Computed values

crystal  space group  case  functional  remark  classical hole capture barrier at charge -1 from the configuration coordinate diagram [eV]
monoclinic HfO2  P21/c  Cr replacing Hf, overall spin moment 2 μB when the defect charge is 0, 3 μB when it is -1  DFT (r2SCAN)  the host also self-traps holes; from an extrapolated curve; such barriers missed their lab check, and real ones can be far lower  0.03